{"compound": "reaction Ti(N(CH3)2)4* → Ti(N(CH3)2)3* + N(CH3)2* on Si-terminated C54-TiSi2(111) precovered with 7.7 CH3 per nm²", "system": "cell cross-section 1.82 nm^2", "method": "RPBE//rev-vdW-DF2", "remark": "the barrier may be too high, as the path starts above the reactants' lowest state; the surface itself rearranges; the layer rearranges into a higher form than its reference, and a lower one may exist; the clean surface was searched harder than the layer; it binds differently on the clean surface", "transition-state energy relative to that on the clean surface, both referenced to the gas phase [eV]": 3.50}
{"compound": "SiH3CH3* → SiH2CH3* + H* on Cl-precovered, Si-terminated tetragonal WSi2(112) (8.0 Cl/nm²)", "system": "cell cross-section 1.24 nm^2", "method": "rev-vdW-DF2", "remark": "this method missed its lab check on clean surfaces' barriers; the layer has a lower arrangement that the search missed; the surface itself rearranges; counts from the reactant's rearranged layer; the top may be too high, as its layer is in a higher form than the reactant's; may include a further rebuilding of the surface; it binds differently on the clean surface", "transition-state energy relative to that on the clean surface, both referenced to the gas phase [eV]": 1.53}
{"compound": "surface reaction (CH3)3CNH2(ad) → (CH3)3CNH(ad) + H(ad) on ethylbenzene-modified Mo(110) (1.7 molecules nm⁻²)", "system": "1.75 nm² cell, PhEt: ethylbenzene", "method": "rev-vdW-DF2", "remark": "this method missed its lab check on clean surfaces' barriers; the barrier may be too high, as the path starts above the reactants' lowest state; the layer rearranges into a higher form than its reference, and a lower one may exist; the search may have missed a lower arrangement of the layer; the clean surface's cell may differ in width", "transition-state energy relative to that on the clean surface, both referenced to the gas phase [eV]": 0.45}
{"compound": "reaction Ni(CO)4* → Ni(CO)3* + CO* on Al/Ni-terminated NiAl(110) precovered with 10.7 H per nm²", "system": "cell cross-section 0.94 nm^2", "method": "RPBE//rev-vdW-DF2", "remark": "the saddle has no imaginary mode on a rigid slab; the layer rearranges into a higher form than its reference, and a lower one may exist; the clean surface was searched harder than the layer; the clean surface's value is doubtful", "transition-state energy relative to that on the clean surface, both referenced to the gas phase [eV]": 1.52}
{"compound": "the reaction Ru(Me-amd)2(CO)2* → Ru(CH3NC(CH3)NCH2)(Me-amd)(CO)2* + H* on Ru(0001) precovered with 12.6 Si per nm²", "system": "1.59 nm² cell, Me-amd: N,N'-dimethylacetamidinate", "method": "optB88-vdW//rev-vdW-DF2", "remark": "the same calculation in rev-vdW-DF2 missed its lab check on clean surfaces' barriers; the layer has a lower arrangement that the search missed; the surface itself rearranges; the search may have missed a lower arrangement of the layer; the clean surface was searched harder than the layer; it binds differently on the clean surface; the clean surface's cell may differ in width", "transition-state energy relative to that on the clean surface, both referenced to the gas phase [eV]": 3.59}
{"compound": "conversion of adsorbed Ir(acac)3 into adsorbed Ir(acac)2 plus adsorbed acac on Ir(211) covered beforehand with 1.1 acac per nm²", "system": "1.82 nm² cell, acac: acetylacetonate", "method": "r2SCAN+rVV10//rev-vdW-DF2", "remark": "the same calculation in rev-vdW-DF2 missed its lab check on clean surfaces' barriers; DFT didn't follow the whole path; the clean surface's value is doubtful; it binds differently on the clean surface", "transition-state energy relative to that on the clean surface, both referenced to the gas phase [eV]": 0.65}
{"compound": "reaction AlH(CH3)2* → AlH(CH3)* + CH3* on Al-terminated Al3Ta(110) precovered with 3.6 N(CH3)2 per nm²", "system": "cell cross-section 1.4 nm^2", "method": "RPBE//rev-vdW-DF2", "remark": "the layer rearranges into a higher form than its reference, and a lower one may exist; only an estimate, as no saddle converged", "transition-state energy relative to that on the clean surface, both referenced to the gas phase [eV]": 0.89}
{"compound": "surface reaction SiH3Cl* → SiH2Cl* + H* on silicon-terminated CoSi2(111) precovered with 1.3 iPr-amd/nm²", "system": "1.49 nm² cell, iPr-amd: N,N'-diisopropylacetamidinate", "method": "RPBE//rev-vdW-DF2", "remark": "the clean surface's cell may differ in width; DFT didn't follow the whole path; the clean surface's value is doubtful; it binds differently on the clean surface", "transition-state energy relative to that on the clean surface, both referenced to the gas phase [eV]": 0.92}
{"compound": "the reaction H2* → 2 H* on Al/Ir-terminated IrAl(110) precovered with 2.9 N(CH3)2 per nm²", "system": "1.02 nm² cell", "method": "optB88-vdW//rev-vdW-DF2", "remark": "the same calculation in rev-vdW-DF2 missed its lab check on clean surfaces' barriers; the saddle is mainly another motion than the bond's breaking; the clean surface's value is doubtful", "transition-state energy relative to that on the clean surface, both referenced to the gas phase [eV]": 0.10}
{"compound": "*MoO2Br2 + *H → *MoO2Br + *HBr on tetragonal MoSi2(112), Si-terminated, with 7.3 H/nm² preadsorbed", "system": "cell cross-section 1.24 nm^2", "method": "optB88-vdW//rev-vdW-DF2", "remark": "the same calculation in rev-vdW-DF2 missed its lab check on clean surfaces' barriers; the surface itself rearranges; the layer rearranges into a higher form than its reference, and a lower one may exist; the clean surface's value is doubtful", "transition-state energy relative to that on the clean surface, both referenced to the gas phase [eV]": 0.55}
{"compound": "the reaction Al(CH3CH(CH2)CH3)3* → Al(CH3CH(CH2)CH3)2* + CH3CH(CH2)CH3* on Al/Sc-terminated Al3Sc(111) precovered with 5.4 I per nm²", "system": "2.03 nm² cell", "method": "RPBE//rev-vdW-DF2", "remark": "the saddle has no imaginary mode on a rigid slab; it binds differently on the clean surface", "transition-state energy relative to that on the clean surface, both referenced to the gas phase [eV]": 1.63}
{"compound": "reaction Rh(MeCp)(chd)* → Rh(cyclo[CH2CHCHCHCHCH])(MeCp)* + H* on Rh(211) precovered with 7.9 O per nm²", "system": "1.78 nm² cell, chd: 1,3-cyclohexadiene", "method": "r2SCAN+rVV10//rev-vdW-DF2", "remark": "the same calculation in rev-vdW-DF2 missed its lab check on clean surfaces' barriers; the surface itself rearranges; the layer rearranges into a higher form than its reference, and a lower one may exist; the slab's lower magnetic state isn't used; it binds differently on the clean surface; the clean surface's value is doubtful", "transition-state energy relative to that on the clean surface, both referenced to the gas phase [eV]": 2.54}
{"compound": "the reaction Ni(PF3)4* → Ni(PF3)3* + PF3* on Ni/Si-terminated NiSi(111) precovered with 3.9 I per nm²", "system": "1.54 nm² cell", "method": "r2SCAN+rVV10//rev-vdW-DF2", "remark": "the same calculation in rev-vdW-DF2 missed its lab check on clean surfaces' barriers; the clean surface was searched harder than the layer", "transition-state energy relative to that on the clean surface, both referenced to the gas phase [eV]": 0.39}
{"compound": "the reaction SiH3N(CH3)2* → N(CH3)2* + SiH3* on Si-terminated TaSi2(10-12) precovered with 7.9 CH3 per nm²", "system": "1.53 nm² cell", "method": "r2SCAN+rVV10//rev-vdW-DF2", "remark": "the same calculation in rev-vdW-DF2 missed its lab check on clean surfaces' barriers; the layer has a lower arrangement that the search missed; the saddle has no imaginary mode on a rigid slab; the surface itself rearranges; the layer rearranges into a higher form than its reference, and a lower one may exist; it binds differently on the clean surface", "transition-state energy relative to that on the clean surface, both referenced to the gas phase [eV]": 2.45}
{"compound": "MoO2Cl2* → MoO2Cl* + Cl* on O-precovered, Si-terminated Mo3Si(110) (11.8 O/nm²)", "system": "cell cross-section 1.35 nm^2", "method": "optB88-vdW//rev-vdW-DF2", "remark": "the same calculation in rev-vdW-DF2 missed its lab check on clean surfaces' barriers; the layer has a lower arrangement that the search missed; the surface itself rearranges; the layer rearranges into a higher form than its reference, and a lower one may exist", "transition-state energy relative to that on the clean surface, both referenced to the gas phase [eV]": 1.77}
{"compound": "SiH2Cl2* → SiHCl2* + H* on Co/Si-terminated CoSi(100) with 3.4 preadsorbed CO per nm²", "system": "cell cross-section 1.17 nm^2", "method": "RPBE//rev-vdW-DF2", "remark": "the clean surface's value is doubtful", "transition-state energy relative to that on the clean surface, both referenced to the gas phase [eV]": 0.03}
{"compound": "the reaction SiH2Cl2* → SiHCl2* + H* on Si-terminated PtSi(011) (axes b < a < c) precovered with 3.8 CH2CHCH2 per nm²", "system": "1.58 nm² cell", "method": "RPBE//rev-vdW-DF2", "remark": "it binds differently on the clean surface", "transition-state energy relative to that on the clean surface, both referenced to the gas phase [eV]": 0.99}